Calculated properties

compound; symmetry; case; lab value; functional; remark; result
PdHf2Si2; C2/m; (010)-oriented surface, 7.8 Å slab; -; HSE06 hybrid DFT; -; average DOS within approximately ±0.2 eV of the Fermi level 0.449 states/eV per atom
AlW2; -; (11-20) film, approx. thickness: 13 Å, orientation: {110} (parent cubic basis); -; HSE06 hybrid DFT; -; calculated bandgap energy 0.0 eV
ordered Sc0.2In0.4Al0.4N; Cm; -; -; optB86b-vdW; -; electron effective mass 0.27 m₀
GaZn2Ir4Mg; P4/mmm; -; -; DFT-LDA; -; average DOS within approximately ±0.4 eV of the Fermi level 0.609 states/eV per atom
CdCu2SiS4; I-42m; (100)-oriented surface, 13.5 Å slab; -; DFT-LDA; -; ionization potential (IP) 5.8 eV
CuAgCo2; I4/mmm; gold replacing copper (AuCu), on 1 of 9 sublattice sites; -; GGA-PBEsol; -; "cell length a 3.584 Å; c-axis length 7.774 Å; mean dopant-site bond length (CN = 12) 2.663 Å; relative change in mean atomic volume 1.462 %"
BiSn4In10; I4/m; (100)-oriented surface, 11.2 Å slab; -; r2SCAN meta-GGA; -; "⟨d_NN⟩ 2.993 Å; film thickness (nucleus to nucleus) 9.318 Å; separation of the closest pair of atoms 2.963 Å"
Y2C electride; R-3m; (10-11) surface, 6.1 Å film; bulk Y2C (R-3m): band gap = 0 eV (metallic, no gap); MS-B86bl; -; calculated bandgap energy 0.0 eV
Ru4Zr3Sc; R-3m; (10-10)-oriented surface, 6.6 Å slab; -; r2SCAN meta-GGA; -; average DOS within approximately ±0.2 eV of the Fermi level 0.720 states/eV per atom
MgSr2S3; P-3m1; (10-10)-oriented surface, 7.0 Å slab; -; r2SCAN+D3(BJ); -; calculated bandgap energy 2.5 eV
SnHgCuAgS4; I-4; indium replacing tin (InSn), on 1 of 4 sublattice sites; -; GGA-PBEsol; -; substitution energy -0.1 eV
PtPd5; P-6m2; Cd substituting for Pd (site 2 of 3), 1 in 45; -; r2SCAN meta-GGA; -; substitution energy -1.3 eV
ordered ScOCl0.5Br0.5; Pmm2; sheet, 3L; -; r2SCAN+D3(BJ)-ATM; doubtful; E_vac − E_CBM 4.2 eV
Ni2Ge3O8; C2/m; (110)-oriented surface, 4.9 Å slab; -; r2SCAN+rVV10; -; ionization potential (IP) 6.5 eV
InGa2P3; C2; (100) surface, 17.7 Å film; -; WC; -; ionization potential (IP) 5.2 eV
Ti2Mo2C3; R-3m; neutral Mo vacancy, 28-atom cell; -; HSE06 hybrid DFT; -; average DOS within approximately ±0.4 eV of the Fermi level 0.275 states/eV per atom
BaSi2; P4332; Eu substituting for Ba, 1 in 8; -; r2SCAN meta-GGA; -; "total magnetization of the cell 7 μ_B; largest local magnetic moment (spin contribution) 6.937 μ_B"
Ni2Nb; P63/mmc; -; -; r2SCAN meta-GGA; -; cell volume per atom 13 Å^3/atom
Pt4Yb3; R-3; neutral platinum-site vacancy (VPt) (site 1 of 3), supercell of 28 atoms; -; TPSS; -; average DOS within approximately ±0.4 eV of the Fermi level 0.467 states/eV per atom
CoAuSn2; P-3m1; -; -; GGA-PBEsol; -; enthalpy of formation -0.2 eV/atom
Ir3Nb2Mg; P4/mmm; (101)-oriented surface, 11.3 Å slab; -; r2SCAN meta-GGA; -; "⟨d_NN⟩ 2.646 Å; film thickness (nucleus to nucleus) 10.30 Å; separation of the closest pair of atoms 2.503 Å"
perovskite HfSrS3; Pnma; (100)-oriented surface, 7.0 Å slab; -; vdW-DF3-opt1; -; ionization potential (IP) 6.1 eV
rocksalt ZrN; Fm-3m; (001)-oriented surface, 20.5 Å slab; -; r2SCAN meta-GGA; -; "⟨d_NN⟩ 2.256 Å; film thickness (nucleus to nucleus) 18.44 Å; separation of the closest pair of atoms 2.147 Å"
Ge2Si; Cm; indium replacing germanium (InGe) (next to 2 Ge and 2 Si), on 1 of 24 sublattice sites; -; HSE06 hybrid DFT; -; "calculated largest energy gap near the Fermi level 0.409 eV; calculated HOMO-LUMO energy gap ΔE_HL 0.000 eV"
Zn2MgS3; Imm2; (010)-oriented surface, 11.6 Å slab; -; HSE06 hybrid DFT; -; "⟨d_NN⟩ 2.323 Å; film thickness (nucleus to nucleus) 10.03 Å; separation of the closest pair of atoms 2.269 Å"
CuMnTi4; P4/mmm; neutral antisite titanium on the copper sublattice (TiCu), supercell of 24 atoms; -; r2SCAN meta-GGA; doubtful: the cells may be in different spin or electronic states, so their differences needn't come from the stated change; "average DOS within approximately ±0.4 eV of the Fermi level 1.154 states/eV per atom; total magnetization of the cell 0.176 μ_B"
SrAuCuSi2; I-4m2; (100) surface, 6.4 Å film; -; HSE06 hybrid DFT; -; calculated bandgap energy 0.0 eV
CuPt; Pm-3m; -; -; r2SCAN meta-GGA; -; cell volume per atom 13 Å^3/atom
Ru9WTa2; P4/mmm; neutral ruthenium-site vacancy (VRu) (site 3 of 4), 48-atom supercell, referenced to the pure elements; -; GGA-PBEsol; -; defect formation enthalpy ΔH_f 2.7 eV
TiSSe; -; chlorine replacing sulfur (ClS) in a sheet, on 1 of 12 sublattice sites; -; DFT-LDA; doubtful; work function Φ 5.5 eV
MnFrBr3; P63/mmc; (10-10)-oriented surface, 6.6 Å slab; -; HSE06 hybrid DFT; not the ground state; "⟨d_NN⟩ 2.899 Å; film thickness (nucleus to nucleus) 4.183 Å; separation of the closest pair of atoms 2.668 Å"
Zr8N3O2; C2/m; (100) surface, 15.6 Å film; -; GGA-PBEsol; -; work function Φ 4.2 eV